| formula | system | functional | remark | lasting energy change (of the relaxed slab holding the Ne and whatever left it, at rest, over the untouched slab and the free projectile) [eV] |
|---|---|---|---|---|
| adsorbate-free buckled-dimer Si(100)-p(2×2) surface | one impact of a neutral 50 eV Ne atom, perpendicular impact, aimed 1.79 Å laterally from a surface Si atom at the very top and 0.84 Å from a deeper Si atom 1.4 Å beneath the top, 0 K slab | r²SCAN | not checked against measurements; not converged with the k-mesh; one trajectory, not a mean | 9.73 |